DFT results

| compound | space group | system | method | remark | computed band gap [eV] | experimental value |
|---|---|---|---|---|---|---|
| C13H6Cl2N3O2 | P21/c | -3% biaxial strain in the (001) plane | HSE06+D3 | - | 1.23 | - |
| Zr₄AlIn | Cm | - | HSE12s | - | 0.00 | - |
| Pb₃Cd₂Sn₃S₈ | Cm | - | B1WC | doubtful | 0.58 | - |
| YCuSn₂S₄ | P2/m | - | vdW-DF-C09 | - | 0.48 | - |
| Nb₂MoIrO₈ | Imm2 | - | LAK | doubtful: the gap is so narrow that the bands may be crossed or inverted | 0.11 | - |
| Sb2S3 | R-3c | on the lattice of Sb2Se3 | DFT (r2SCAN) | - | 1.30 | unstrained Sb2S3 (Pnma): band gap 1.68 eV |
| Cr₃Zn₃O₈ | R3̄m | spins parallel | DFT (LDA) | - | 0.00 | - |
| KAlSe₂ | I4/mcm | - | DFT (r2SCAN) | - | 3.64 | - |
| TiTaCo₃Ni | R3m | - | DFT (r2SCAN) | doubtful | 0.00 | - |
| RuCu₂ | P3̄m1 | on the lattice of NiCu2 | BLYP+SOC | - | 0.00 | - |
| Cu₅Zn₄In | P4/mmm | - | rev-vdW-DF2 | - | 0.00 | - |
| NaZr2Cl6 | P-31m | on the lattice of NaTi2Cl6 | TASK | - | 0.00 | - |
| Cr₂OSeBr₂ | Pmmn | at 1 GPa | r2SCAN+rVV10 | doubtful | 0.50 | - |
| cobalt | Fm3̄m | spins parallel | hybrid DFT (HSE06) | - | 0.00 | Co (A1, Fm-3m): band gap 0 eV (metallic, no gap) |
| In₂GaBP₄ | I4̄2m | on the lattice of In2GaBAs4 | PBEsol0 | - | 1.76 | - |
| CaIrPb₂ | Cmcm | +2% biaxial strain in the (001) plane, other dimensions held | hybrid DFT (HSE06) | - | 0.00 | - |
| SnMoSe₄ | I4₁md | - | mBEEF | doubtful: so small a gap may close between the k-points | 0.10 | - |
| La₆P₃As₂Bi | C2/m | - | hybrid DFT (HSE06) | - | 0.00 | - |
| Ga₂Al₂B₃As₇ | R3m | - | hybrid DFT (HSE06) | - | 0.93 | - |
| TaCuB | Cmcm | at 8 GPa | DFT (r2SCAN) | - | 0.00 | - |
| BiCrCl6 | C2 | spins 120° spiral | r2SCAN+rVV10 | - | 2.43 | - |
| YGa₃ | I4/mmm | - | hybrid DFT (HSE06) | - | 0.00 | - |
| Pb₂SnC₂ | Imm2 | - | rev-vdW-DF2 | - | 0.00 | - |
| Pt₂NiAl₃ | Ibam | - | hybrid DFT (HSE06) | - | 0.00 | - |
| HfTiSn₂S₈ | P3m1 | - | HSE12 | - | 1.65 | - |
| W₂Ru₃Ni | Cm | +2.4% biaxial strain in the (100) plane, other dimensions held | DFT (r2SCAN) | - | 0.00 | - |
| CdZn2S3 | P3m1 | - | hybrid DFT (HSE06) | - | 2.38 | - |
| Lu2SbTe | Fd-3m | - | DFT (r2SCAN) | - | 0.00 | - |
| TaRh₆Ga | P4/mmm | - | r2SCAN-L | - | 0.00 | - |
| VW₃Se₇Te | P3m1 | - | HSE06+D3(BJ) | doubtful | 0.49 | - |
| PdAuGa₂ | P4/mmm | - | HSE03 | - | 0.00 | - |
| Pb₂CdSnS₄ | P4mm | +1.5% biaxial strain in the (001) plane, other dimensions held | PBE0 | - | 1.16 | - |